DFT results

Crystal, Case, Method, Remark, Arrhenius activation energy of the reaction from the adsorbed state (250 °C) [eV], Log10 of the rate constant of the reaction from the adsorbed state in s⁻¹ (250 °C), Log10 of the reverse rate constant in s⁻¹ (250 °C), Log10 of the reaction probability per collision (250 °C)
amorphous HfO2 with 6.7 OH per nm², "reaction C5H13O2Si* + H2 → C5H14O2Si + H* at a full inhibitor layer of trimethoxy(propyl)silane (bound by Si(nPr)(OMe)3 + H* → SiC5H13O2* + CH4O; 2.5 per nm²), 1.19 nm² cell, gas at 10 Pa", transition-state theory on ωB97M-V//r2SCAN+rVV10, r2SCAN+rVV10 missed its lab check on layers' densities and losses; a higher saddle may lie on the way; one patch of a glass that a learned potential made; the reference surface relaxed to a lower form, 2.07, -11.6, 8.7, -23.5